First-principles data

| compound | space group | case | method | result |
|---|---|---|---|---|
| SrNi<sub>2</sub>Si | Pmmn | - | r²SCAN | one-dimensional r.m.s. amplitude of vibration of strontium atoms at 298 K 0.106 Å; one-dimensional r.m.s. amplitude of vibration of nickel atoms at 298 K 0.086 Å; one-dimensional r.m.s. amplitude of vibration of silicon atoms at 298 K 0.088 Å |
| SnSb<sub>2</sub>Te<sub>4</sub> | R-3m | holes in the valence band | HSE06 + SOC | thermopower at 600 K for a doping level of 1e+18 cm⁻³ 164 μV K⁻¹; thermopower at 600 K for a doping level of 1e+19 cm⁻³ 314 μV K⁻¹; thermopower at 600 K for a doping level of 1e+20 cm⁻³ 191 μV K⁻¹; thermopower at 600 K for a doping level of 1e+21 cm⁻³ 60 μV K⁻¹ |